Simulation summary

compound, symmetry, method, reflectance at 450 nm [%], reflectance at 550 nm [%], reflectance at 633 nm [%], reflectance at 650 nm [%]
Pt9Sn2Ge, #123, r²SCAN, 61, 63, 59, 58
CaYZnIn, #216, r²SCAN, 61, 56, 51, 50
CaCu5-type NdPt5, -, r²SCAN, 59, 66, 63, 63
PtAuBi, #216, r²SCAN, 59, 53, 51, 51
Zr6Cu16Al7, Fm-3m, r²SCAN, 47, 57, 59, 59
Ca2Pd4Ga5, #69, r²SCAN, 47, 53, 59, 59
La2Pd6Ge, #12, r²SCAN, 46, 47, 53, 54
NbNi2TeSe, #62, r2SCAN+rVV10, 47, 45, 48, 49
Y2InAl2, #127, r²SCAN, 49, 53, 53, 53
Pd2Pt5Ag, #55, r²SCAN, 69, 73, 76, 76
ScMoAl, #74, r²SCAN, 53, 56, 58, 58
Sc3Zr3NiTe2, #189, r²SCAN, 45, 44, 51, 52
Y4NiTe2Se, #10, r2SCAN+rVV10, 30, 28, 29, 28
InTe, P63/mmc, r2SCAN+rVV10, 47, 45, 35, 34
dizirconium carbide (Zr2C), #136, r²SCAN, 38, 39, 38, 39
Ti7Bi2, P-62m, r²SCAN, 50, 53, 56, 56
Hf4GeP, #124, r²SCAN, 46, 50, 53, 53
Ca2Pd3ZnAl4, #115, r²SCAN, 65, 73, 74, 75
MoRu6Al5, #71, r²SCAN, 52, 50, 46, 46
KPd2Sb2, #12, r2SCAN+rVV10, 43, 53, 52, 51
Ca3Mg7Ir4, C2/m, r²SCAN, 56, 58, 58, 59
Fe2MnAl, F-43m, r²SCAN, 45, 50, 52, 52
La4SnSeS2, #10, r2SCAN+rVV10, 29, 30, 35, 36
Y2TiRh4Ge3, #115, r²SCAN, 49, 48, 51, 50
Mn2CrGe, #216, r²SCAN, 38, 41, 43, 45
Y3Ag2In9, #71, r²SCAN, 63, 60, 62, 63
Sr3Cu2Sb4, C2/m, r2SCAN+rVV10, 45, 44, 48, 47
YRhGa2, #63, r²SCAN, 47, 50, 56, 55
Ti4Sn2BN, #164, r²SCAN, 52, 55, 53, 53
AgAuZn4, #12, r²SCAN, 72, 74, 76, 76
Pd5SbP, #123, r²SCAN, 50, 52, 52, 52
Ni3Zn2Si, #65, r²SCAN, 38, 46, 53, 54